Relaxed structures from a DFT study of interstitial Co at the 90° Shockley partial in Ge (Fd-3m)

They can include metastable forms and reference structures, such as a clean host or a free molecule. Learned potentials proposed many of the starting structures, and made any amorphous part.

The defect in the dipole's cell (CoGe576, charge +1, net moment 2 μB), relaxed in r2SCAN:
577
Lattice="19.6782 -19.7375 0.0104 21.9969 19.7375 -0.0297 0 0 16.0607" pbc="T T T"
Ge 20.505 -16.855 0.015
Ge 22.786 -16.018 0.013
Ge 15.735 -13.563 0.012
Ge 22.693 -13.56 0.009
Ge 18.054 -12.736 0.013
Ge 24.973 -12.695 0.006
Ge 11.009 -10.296 0.016
Ge 18.02 -10.269 0.009
Ge 24.943 -10.253 0.003
Ge 20.342 -9.45 0.007
Ge 20.37 -6.988 0.007
Ge 15.731 -6.159 0.002
Ge 22.693 -6.162 0.001
Ge 29.567 -6.18 0.007
Ge 8.613 -6.144 0.009
Ge 15.834 -3.689 0.002
Ge 22.803 -3.701 0.004
Ge 29.603 -3.74 0.01
Ge 3.831 -2.877 0.02
Ge 18.206 -2.879 0.001
Ge 25.135 -2.874 -0.006
Ge 18.521 -0.426 0.009
Ge 1.129 0.416 0.031
Ge 20.854 0.419 -0.012
Ge 35.528 2.821 0.003
Ge 7.672 2.916 -0.006
Ge 21.152 2.871 0
Ge 14.358 3.018 0.015
Ge 30.62 3.587 0.037
Ge 23.499 3.703 -0.001
Ge 37.83 3.708 -0.005
Ge 16.66 3.764 0.003
Ge 30.651 6.09 0.013
Ge 16.722 6.2 0.006
Ge 23.61 6.164 -0.002
Ge 33 6.936 -0.012
Ge 19.027 7.006 -0.002
Ge 25.952 6.975 0
Ge 25.984 9.444 -0.003
Ge 12.154 9.455 -0.016
Ge 19.051 9.453 0
Ge 14.458 10.235 0.023
Ge 21.353 10.282 -0.007
Ge 28.317 10.259 0.009
Ge 14.468 12.668 -0.002
Ge 21.318 12.738 -0.009
Ge 28.291 12.738 -0.005
Ge 16.744 13.513 -0.018
Ge 23.622 13.565 -0.011
Ge 23.526 16.025 -0.014
Ge 18.901 16.838 -0.015
Ge 31.91 -2.983 0.143
Ge 3.495 -0.414 0.082
Ge 7.95 0.448 0.072
Ge 13.925 0.641 0.274
Ge 32.487 -0.646 0.681
Ge 11.605 0.647 1.304
Ge 34.797 -0.631 1.723
Ge 11.043 2.999 1.841
Ge 12.198 -6.083 1.943
Ge 12.234 -3.578 1.874
Ge 24.336 0.409 1.935
Ge 8.715 7.062 1.936
Ge 17.049 -16.851 2.021
Ge 19.342 -16.013 2.024
Ge 19.234 -13.557 2.018
Ge 26.122 -13.529 1.998
Ge 14.506 -12.794 2.018
Ge 21.537 -12.732 2.015
Ge 14.502 -10.297 2.01
Ge 21.5 -10.275 2.011
Ge 28.373 -10.253 1.978
Ge 16.84 -9.463 2.019
Ge 30.69 -9.509 2.008
Ge 9.84 -9.437 2.025
Ge 23.803 -9.441 2.011
Ge 30.671 -7.086 1.995
Ge 16.874 -6.983 2.022
Ge 23.823 -6.989 2.009
Ge 9.845 -6.927 2.012
Ge 33.001 -6.314 2.049
Ge 19.218 -6.169 2.017
Ge 26.132 -6.164 1.99
Ge 5.035 -3.689 2.034
Ge 19.326 -3.702 2.021
Ge 26.235 -3.712 2.007
Ge 35.241 -3.017 2.013
Ge 21.675 -2.873 2.008
Ge 28.549 -2.906 2.023
Ge 7.357 -2.828 2.043
Ge 14.678 -2.816 1.987
Ge 21.964 -0.419 1.989
Ge 28.805 -0.442 1.959
Ge 17.491 0.424 2.038
Ge 39.372 0.422 1.986
Ge 4.264 2.886 2.014
Ge 17.719 2.88 2.015
Ge 24.657 2.862 1.993
Ge 34.176 3.534 1.999
Ge 27.051 3.647 1.987
Ge 20.04 3.705 2.01
Ge 6.509 3.767 1.98
Ge 13.272 3.895 1.997
Ge 27.129 6.129 1.996
Ge 34.161 6.056 1.992
Ge 20.147 6.162 2.006
Ge 13.3 6.3 2.009
Ge 29.492 6.921 2.037
Ge 15.609 7.031 2.015
Ge 22.467 6.994 2.004
Ge 29.509 9.426 2.014
Ge 15.617 9.459 2.028
Ge 22.502 9.456 2.003
Ge 17.908 10.278 2.009
Ge 24.823 10.28 2.002
Ge 17.871 12.721 2.009
Ge 24.798 12.746 2
Ge 20.158 13.556 2.001
Ge 27.118 13.58 2.002
Ge 20.058 16.006 1.99
Ge 22.335 16.848 1.991
Ge 22.019 19.31 2.002
Ge 15.178 -0.385 2.084
Ge 4.67 0.434 2.088
Ge 31.715 2.769 2.112
Ge 32.966 -3.84 2.152
Ge 7.084 -0.357 2.196
Ge 31.099 0.361 2.405
Ge 11.741 -0.358 3.608
Ge 35.763 0.355 3.826
Ge 11.131 -2.766 3.909
Ge 38.179 -0.434 3.935
Ge 27.654 0.388 3.935
Ge 9.886 3.849 3.862
Ge 9.869 6.272 3.921
Ge 20.513 -16.851 4.031
Ge 22.791 -16.012 4.032
Ge 15.728 -13.582 4.02
Ge 22.687 -13.562 4.023
Ge 18.048 -12.75 4.023
Ge 24.974 -12.735 4.017
Ge 11.007 -10.303 4.027
Ge 18.02 -10.283 4.021
Ge 24.928 -10.293 4.015
Ge 20.342 -9.461 4.019
Ge 27.225 -9.489 3.998
Ge 13.335 -9.429 4.009
Ge 27.166 -7.064 4.011
Ge 20.373 -6.999 4.018
Ge 13.351 -6.924 3.985
Ge 29.475 -6.33 4.01
Ge 22.692 -6.165 4.016
Ge 8.684 -6.056 4.03
Ge 15.713 -6.13 4.027
Ge 29.558 -3.897 4.014
Ge 36.351 -3.765 4.044
Ge 22.798 -3.709 4.012
Ge 15.788 -3.648 4.034
Ge 8.671 -3.535 4.023
Ge 3.802 -2.887 4.031
Ge 18.183 -2.863 4.029
Ge 25.12 -2.882 4.008
Ge 3.477 -0.423 4.037
Ge 25.342 -0.425 3.983
Ge 1.15 0.424 4.011
Ge 20.872 0.417 4.033
Ge 28.161 2.817 4.035
Ge 35.49 2.826 3.979
Ge 14.294 2.907 3.981
Ge 21.165 2.872 4.014
Ge 7.62 3.014 4.014
Ge 16.606 3.709 4.018
Ge 23.513 3.7 4.002
Ge 37.812 3.686 3.989
Ge 16.701 6.162 4.02
Ge 23.622 6.167 4.005
Ge 32.999 6.925 4.011
Ge 19.01 6.981 4.012
Ge 25.967 6.98 4.001
Ge 12.159 7.058 4.015
Ge 19.041 9.433 4.011
Ge 12.152 9.475 4.02
Ge 26.003 9.46 4.003
Ge 14.459 10.229 4.042
Ge 21.343 10.27 4.011
Ge 28.342 10.294 4.013
Ge 21.311 12.727 4.008
Ge 28.339 12.791 4.005
Ge 16.729 13.535 4.025
Ge 23.612 13.554 4.005
Ge 23.506 16.011 3.999
Ge 18.916 16.854 3.998
Co 31.837 -5.457 4.074
Ge 18.5 -0.41 4.086
Ge 14.035 0.445 4.063
Ge 30.607 3.575 4.148
Ge 30.645 6.081 4.08
Ge 14.466 12.654 4.079
Ge 31.814 -2.929 4.173
Ge 8.049 0.626 4.3
Ge 31.206 -0.588 4.741
Ge 10.359 0.637 5.342
Ge 28.894 -0.636 5.755
Ge 39.353 0.413 5.942
Ge 10.921 2.979 5.87
Ge 17.019 -16.862 6.033
Ge 19.322 -16.028 6.036
Ge 19.223 -13.568 6.035
Ge 26.121 -13.512 6.039
Ge 14.554 -12.74 6.028
Ge 21.527 -12.743 6.033
Ge 14.527 -10.262 6.014
Ge 21.489 -10.286 6.031
Ge 28.382 -10.262 6.005
Ge 23.792 -9.46 6.023
Ge 30.687 -9.474 6.03
Ge 9.838 -9.444 6.037
Ge 16.86 -9.446 6.026
Ge 16.889 -6.977 6.022
Ge 23.804 -7.012 6.027
Ge 9.844 -6.938 6.034
Ge 19.231 -6.167 6.025
Ge 26.108 -6.2 6.033
Ge 12.192 -6.091 6.01
Ge 26.184 -3.765 6.017
Ge 5.017 -3.711 6.028
Ge 19.341 -3.705 6.023
Ge 12.221 -3.588 5.985
Ge 28.492 -3.022 6.012
Ge 21.688 -2.873 6.022
Ge 35.188 -2.915 6.023
Ge 7.319 -2.824 6.02
Ge 21.982 -0.42 6.033
Ge 34.898 -0.448 5.951
Ge 24.316 0.425 6.014
Ge 4.27 2.899 6.029
Ge 17.706 2.872 6.028
Ge 24.633 2.877 6.021
Ge 13.232 3.738 5.998
Ge 20.037 3.697 6.019
Ge 27.005 3.688 6.02
Ge 34.319 3.668 6.025
Ge 6.52 3.791 6.043
Ge 34.232 6.144 6.014
Ge 13.268 6.184 6.008
Ge 20.144 6.159 6.019
Ge 27.111 6.157 6.021
Ge 8.732 7.042 5.957
Ge 15.574 6.984 6.028
Ge 22.469 6.983 6.015
Ge 15.599 9.425 6.044
Ge 22.501 9.445 6.016
Ge 29.499 9.451 6.029
Ge 17.9 10.244 6.019
Ge 24.823 10.265 6.013
Ge 17.875 12.686 6.014
Ge 24.792 12.732 6.01
Ge 20.153 13.557 6.012
Ge 27.11 13.56 6.011
Ge 20.063 16.014 6.012
Ge 22.344 16.852 6.009
Ge 22.04 19.319 5.982
Ge 30.667 -7.05 6.061
Ge 33.007 -6.287 6.143
Ge 32.97 -3.835 6.148
Ge 14.633 -2.815 6.067
Ge 6.803 -0.386 6.129
Ge 4.501 0.432 6.068
Ge 17.32 0.428 6.095
Ge 31.994 2.809 6.139
Ge 29.465 6.963 6.053
Ge 14.894 -0.347 6.203
Ge 32.626 0.398 6.449
Ge 10.229 -0.391 7.62
Ge 10.852 -2.803 7.916
Ge 27.934 0.349 7.861
Ge 36.043 0.383 7.926
Ge 9.889 3.838 7.912
Ge 20.505 -16.855 8.045
Ge 22.786 -16.018 8.044
Ge 15.736 -13.563 8.042
Ge 22.694 -13.56 8.04
Ge 18.054 -12.736 8.044
Ge 24.973 -12.695 8.038
Ge 11.009 -10.296 8.046
Ge 18.02 -10.269 8.04
Ge 24.944 -10.253 8.034
Ge 13.345 -9.454 8.024
Ge 20.342 -9.45 8.038
Ge 27.246 -9.437 8.011
Ge 13.377 -6.966 8.001
Ge 20.37 -6.988 8.039
Ge 27.265 -6.998 8.029
Ge 15.731 -6.159 8.032
Ge 22.693 -6.163 8.037
Ge 8.613 -6.145 8.039
Ge 36.327 -3.792 8.014
Ge 8.529 -3.668 8.028
Ge 15.834 -3.689 8.033
Ge 22.804 -3.701 8.033
Ge 18.206 -2.878 8.032
Ge 25.137 -2.875 8.024
Ge 18.521 -0.426 8.039
Ge 25.511 -0.43 7.96
Ge 38.346 -0.433 7.986
Ge 20.854 0.419 8.019
Ge 28.207 2.815 7.985
Ge 35.527 2.822 8.034
Ge 7.672 2.916 8.025
Ge 21.152 2.871 8.031
Ge 14.358 3.018 8.047
Ge 23.498 3.703 8.03
Ge 37.83 3.709 8.026
Ge 16.66 3.764 8.033
Ge 30.651 6.09 8.044
Ge 16.723 6.2 8.036
Ge 23.61 6.164 8.028
Ge 9.864 6.259 7.967
Ge 32.999 6.936 8.019
Ge 12.162 7.033 8.008
Ge 19.028 7.005 8.028
Ge 25.952 6.975 8.031
Ge 25.984 9.444 8.027
Ge 12.155 9.455 8.018
Ge 19.05 9.453 8.032
Ge 21.353 10.281 8.023
Ge 28.317 10.259 8.039
Ge 21.318 12.738 8.021
Ge 28.292 12.738 8.025
Ge 16.74 13.512 8.015
Ge 23.622 13.565 8.018
Ge 23.526 16.025 8.018
Ge 18.9 16.838 8.015
Ge 29.566 -6.178 8.058
Ge 29.606 -3.738 8.063
Ge 3.831 -2.877 8.051
Ge 3.495 -0.414 8.112
Ge 1.129 0.416 8.062
Ge 7.95 0.448 8.102
Ge 30.62 3.586 8.07
Ge 14.46 10.234 8.055
Ge 14.466 12.664 8.138
Ge 31.912 -2.981 8.187
Ge 13.925 0.641 8.305
Ge 32.487 -0.641 8.719
Ge 11.605 0.647 9.335
Ge 34.797 -0.628 9.756
Ge 12.234 -3.578 9.905
Ge 11.042 2.999 9.872
Ge 19.235 -13.556 10.048
Ge 26.122 -13.529 10.029
Ge 14.506 -12.794 10.049
Ge 21.537 -12.732 10.045
Ge 14.502 -10.297 10.041
Ge 21.501 -10.275 10.042
Ge 28.374 -10.253 10.014
Ge 16.84 -9.463 10.05
Ge 30.686 -9.497 10.033
Ge 23.804 -9.44 10.043
Ge 30.679 -7.079 10.04
Ge 23.83 -6.988 10.041
Ge 9.845 -6.927 10.042
Ge 19.218 -6.169 10.048
Ge 26.14 -6.168 10.035
Ge 12.198 -6.083 9.973
Ge 26.232 -3.715 10.036
Ge 35.224 -3.017 10.04
Ge 21.676 -2.874 10.038
Ge 14.679 -2.816 10.018
Ge 21.964 -0.419 10.021
Ge 28.805 -0.445 9.994
Ge 24.335 0.409 9.97
Ge 39.37 0.422 10.017
Ge 4.263 2.885 10.045
Ge 17.719 2.88 10.045
Ge 24.657 2.862 10.024
Ge 34.175 3.533 10.03
Ge 27.051 3.647 10.019
Ge 20.04 3.705 10.04
Ge 6.508 3.767 10.01
Ge 13.271 3.897 10.027
Ge 27.129 6.129 10.026
Ge 34.161 6.054 10.023
Ge 20.147 6.162 10.036
Ge 13.299 6.302 10.041
Ge 15.61 7.028 10.046
Ge 22.466 6.994 10.034
Ge 8.714 7.064 9.968
Ge 29.509 9.426 10.045
Ge 22.501 9.456 10.034
Ge 17.907 10.279 10.039
Ge 24.823 10.28 10.032
Ge 17.874 12.722 10.041
Ge 24.797 12.746 10.03
Ge 20.16 13.556 10.031
Ge 27.117 13.58 10.032
Ge 20.055 16.006 10.022
Ge 22.333 16.848 10.022
Ge 22.018 19.31 10.032
Ge 17.048 -16.852 10.052
Ge 19.342 -16.013 10.054
Ge 9.84 -9.437 10.056
Ge 16.874 -6.983 10.052
Ge 32.962 -6.276 10.145
Ge 5.035 -3.689 10.065
Ge 19.327 -3.702 10.05
Ge 28.541 -2.905 10.077
Ge 7.356 -2.827 10.073
Ge 15.178 -0.385 10.115
Ge 4.67 0.434 10.118
Ge 17.491 0.424 10.069
Ge 31.714 2.764 10.144
Ge 29.491 6.921 10.068
Ge 15.617 9.454 10.061
Ge 32.959 -3.853 10.192
Ge 7.084 -0.356 10.227
Ge 31.099 0.357 10.447
Ge 11.741 -0.358 11.638
Ge 11.131 -2.766 11.94
Ge 35.763 0.356 11.859
Ge 9.886 3.851 11.892
Ge 24.977 -12.73 12.047
Ge 24.936 -10.287 12.045
Ge 20.342 -9.46 12.049
Ge 27.228 -9.468 12.028
Ge 13.335 -9.429 12.039
Ge 20.375 -6.999 12.049
Ge 27.229 -7.041 12.039
Ge 13.351 -6.924 12.016
Ge 29.537 -6.306 12.042
Ge 22.694 -6.166 12.047
Ge 22.798 -3.709 12.042
Ge 25.119 -2.882 12.038
Ge 25.347 -0.426 12.015
Ge 38.177 -0.437 11.966
Ge 1.15 0.425 12.041
Ge 27.66 0.387 11.97
Ge 35.489 2.826 12.01
Ge 14.293 2.908 12.012
Ge 21.165 2.872 12.044
Ge 7.62 3.015 12.044
Ge 16.606 3.708 12.049
Ge 23.513 3.7 12.033
Ge 37.812 3.686 12.019
Ge 23.622 6.167 12.036
Ge 9.871 6.274 11.951
Ge 32.999 6.924 12.041
Ge 19.01 6.982 12.043
Ge 25.967 6.98 12.031
Ge 12.158 7.069 12.044
Ge 19.04 9.433 12.041
Ge 26.003 9.46 12.034
Ge 21.343 10.27 12.042
Ge 28.341 10.294 12.043
Ge 21.312 12.727 12.038
Ge 28.339 12.791 12.035
Ge 23.613 13.554 12.035
Ge 23.504 16.011 12.029
Ge 18.905 16.85 12.028
Ge 20.514 -16.85 12.061
Ge 22.792 -16.01 12.062
Ge 15.728 -13.582 12.051
Ge 22.689 -13.56 12.054
Ge 18.048 -12.75 12.053
Ge 11.007 -10.303 12.058
Ge 18.021 -10.283 12.051
Ge 8.683 -6.056 12.061
Ge 15.713 -6.13 12.057
Ge 29.571 -3.902 12.053
Ge 36.339 -3.771 12.073
Ge 15.789 -3.648 12.064
Ge 8.671 -3.535 12.054
Ge 3.801 -2.887 12.061
Ge 18.184 -2.863 12.059
Ge 3.476 -0.423 12.067
Ge 18.5 -0.409 12.116
Ge 14.034 0.446 12.094
Ge 20.872 0.417 12.064
Ge 28.163 2.817 12.066
Ge 30.645 6.08 12.11
Ge 16.701 6.161 12.051
Ge 12.152 9.488 12.051
Ge 14.465 10.24 12.071
Ge 14.456 12.661 12.104
Ge 16.723 13.525 12.054
Ge 31.797 -3 12.211
Ge 30.609 3.574 12.179
Ge 8.049 0.627 12.33
Ge 31.236 -0.648 12.75
Ge 10.359 0.638 13.372
Ge 28.916 -0.64 13.778
Ge 10.921 2.98 13.9
Ge 14.527 -10.263 14.044
Ge 28.381 -10.263 14.029
Ge 26.117 -6.204 14.046
Ge 12.192 -6.091 14.04
Ge 26.177 -3.768 14.049
Ge 12.221 -3.588 14.015
Ge 28.477 -3.017 14.025
Ge 7.319 -2.824 14.05
Ge 34.895 -0.449 13.982
Ge 24.317 0.425 14.043
Ge 39.352 0.412 13.971
Ge 13.231 3.741 14.028
Ge 20.037 3.698 14.049
Ge 34.231 6.142 14.044
Ge 13.266 6.187 14.036
Ge 20.144 6.159 14.05
Ge 8.73 7.043 13.986
Ge 22.468 6.984 14.046
Ge 22.501 9.446 14.046
Ge 17.899 10.245 14.05
Ge 24.823 10.265 14.044
Ge 17.88 12.687 14.04
Ge 24.792 12.732 14.04
Ge 20.156 13.557 14.042
Ge 27.109 13.56 14.042
Ge 20.061 16.015 14.039
Ge 22.342 16.853 14.038
Ge 22.04 19.319 14.012
Ge 17.019 -16.862 14.062
Ge 19.322 -16.028 14.067
Ge 19.223 -13.568 14.065
Ge 26.121 -13.513 14.069
Ge 14.554 -12.741 14.058
Ge 21.528 -12.743 14.063
Ge 21.49 -10.286 14.061
Ge 23.793 -9.459 14.052
Ge 30.68 -9.465 14.065
Ge 9.838 -9.444 14.067
Ge 16.86 -9.447 14.056
Ge 16.889 -6.977 14.052
Ge 23.812 -7.012 14.055
Ge 30.674 -7.045 14.073
Ge 9.844 -6.938 14.064
Ge 32.968 -6.26 14.101
Ge 19.231 -6.167 14.054
Ge 5.017 -3.711 14.058
Ge 19.341 -3.705 14.054
Ge 21.688 -2.873 14.052
Ge 35.174 -2.917 14.056
Ge 14.633 -2.815 14.098
Ge 21.983 -0.421 14.064
Ge 4.501 0.432 14.098
Ge 17.32 0.429 14.126
Ge 4.27 2.899 14.058
Ge 17.705 2.873 14.059
Ge 24.634 2.877 14.051
Ge 27.006 3.688 14.05
Ge 34.316 3.665 14.056
Ge 6.52 3.791 14.073
Ge 27.111 6.157 14.051
Ge 15.574 6.984 14.058
Ge 29.465 6.963 14.082
Ge 15.599 9.424 14.071
Ge 29.499 9.451 14.059
Ge 32.958 -3.84 14.168
Ge 6.803 -0.386 14.159
Ge 14.894 -0.347 14.233
Ge 31.992 2.801 14.169
Ge 32.616 0.388 14.463
Ge 10.228 -0.391 15.651
Ge 10.852 -2.803 15.946
Ge 27.943 0.347 15.879
Ge 9.889 3.838 15.942
Ge 27.245 -9.437 16.036
Ge 13.377 -6.966 16.031
Ge 36.328 -3.792 16.037
Ge 25.517 -0.43 15.988
Ge 38.347 -0.433 16.016
Ge 36.043 0.383 15.955
Ge 28.208 2.814 16.016
Ge 9.863 6.259 15.995
Ge 12.162 7.033 16.039
Ge 13.345 -9.454 16.054
Ge 27.265 -6.998 16.052
Ge 8.529 -3.668 16.058
